formula, case, functional, remark, result
adsorbate-free Ru (0001) facet, "surface Ru atom (bonded to 9 Ru, and to S of the adsorbate; level with the adsorbate-free surface's top heavy atom) beside reacted MeSO3H (split into CH3O2S (on Ru) and OH (on Ru)), adsorbate coverage of 0.99 per nm²", PBEsol ΔSCF on r2SCAN+rVV10 geometries, "its lab check passed, but had no case like this; other products may be lower", "binding energy of the Ru 3d5/2 photoemission line (zero at the Fermi level, calibrated using one measured line) 279.71 eV; Ru 3d5/2 BE shift from the substrate signal -0.28 eV"
clean RuAl(110) surface, "surface Ru atom (bonded to 6 Al and 4 Ru, and to N of the adsorbate; 0.1 Å above the adsorbate-free surface's top heavy atom) beside intact adsorbed pyridine, adsorbate coverage of 1.00 per nm²", r2SCAN ΔSCF on r2SCAN+rVV10 geometries, "its lab check passed, but had no case like this; its calibration, in a metal, may not carry over", "binding energy of the Ru 3d5/2 photoemission line (zero at the Fermi level, calibrated using one measured line) 278.89 eV"